{"formula": "InGaZnO4 in a low-density amorphous state at 5.53 g/cm³", "case": "H atom (neighbours Zn at 1.80 Å (which has 3 O), In at 1.87 Å (4 O); nearest O at 2.79 and 2.91 Å) at an O vacancy holding one H (charge 0; as H on metal; the missing O was bonded to 2 In and 1 Zn; nearest metals Zn at 1.9 Å, In at 2.2 Å, In at 2.2 Å, In at 3.2 Å and Zn at 3.2 Å)", "xc": "LAK on r²SCAN geometries", "remark": "not checked against measurements; a learned potential made the glass; it may ionize in a larger cell; this form is never the stable one in HSE06", "one-third of the trace of the ¹H hyperfine tensor [MHz]": 39.1, "principal hyperfine parameter Aii of ¹H (smallest in magnitude) [MHz]": 34.7, "middle eigenvalue of the ¹H hyperfine matrix (ordered by magnitude) [MHz]": 35.3, "¹H A-tensor principal value (largest by absolute value) [MHz]": 47.2}
{"formula": "α-quartz silicon dioxide", "case": "C_Si–Al_Si, charge -1, C1 symmetry, local vibrational mode: the 3rd highest of 5, in a phonon gap", "xc": "DFT-r2SCAN", "remark": "its lab check passed, but had no case like this", "ω_harm [cm⁻¹]": 957, "harmonic frequency with ¹³C substituted for ¹²C at the defect C atom [cm⁻¹]": 944}